Computed values

InGaAl4N6 (space group Cm) | PBE0@PBE | calculated band gap: 4.00 eV
GaAl2As3 (space group P3m1) | GLLB-SC | calculated band gap: 1.68 eV
barium titanium ruthenium oxide (Ba2TiRuO6) (space group P4/mmm), ε_biax = +1.5% in the (100) plane, all other strains zero | HSE06 | calculated band gap: 0.00 eV
Y3Sc4AlN8 (space group Pm) | revPBE | calculated band gap: 0.31 eV
ordered CdSe0.25Te0.75 (space group Pmm2) | TPSS | calculated band gap: 0.72 eV
HfTi3O8 (space group C2/m), +1.2% biaxial strain in the (001) plane | LDA | calculated band gap: 1.79 eV
HfSiS4 (space group I-4m2), at 5 GPa | PBEsol | calculated band gap: 1.04 eV
hafnium vanadium sulfide (HfVS4) (space group P-3m1), under biaxial strain of +1% in the (0001) plane | PBE+D3(BJ) | calculated band gap: 0.00 eV
indium selenide (InSe) (space group R3m), ε_biax = +1.5% in the (0001) plane, all other strains zero | PBE+D3(BJ) (remark: doubtful: the gap is so narrow that the bands may be crossed or inverted) | calculated band gap: 0.12 eV [experiment: unstrained InSe (γ, R3m): band gap = 1.25 eV (single crystal, 298 K, PL peak energy, exfoliated multilayer flake about 20 nm thick, photoluminescence)]
CdSnO2 (space group P4mm) | r²SCAN+D3(BJ) | calculated band gap: 0.73 eV
sodium scandium zirconium oxide (NaScZr2O6) (space group Amm2) | PBE0 | calculated band gap: 5.35 eV
GaAl2P3 (space group I-4m2), +2% biaxial strain in the (100) plane | PBE0@PBE | calculated band gap: 2.77 eV